Pt3PbCaO8 [R3m], uniaxial strain ∥ [11-20]: +1.5% by LDA -> mean transverse strain -0.595 %
NbWSe4 [P-3m1] by PBE+D3(BJ) -> density 8.002 g/cm³, mean distance to the nearest neighbour 2.564 Å, lattice constant a 3.348 Å, lattice constant c 25.34 Å, mean distance from the Nb site to its 6 nearest neighbours 2.580 Å
CsAu3O2 [P-3m1], -2.25% biaxial strain in the (10-10) plane, other dimensions held by TPSS -> computed smallest direct gap 1.998 eV
Cd3Pb3S2Se4 [P4mm] by PBE -> computed band gap 0.00 eV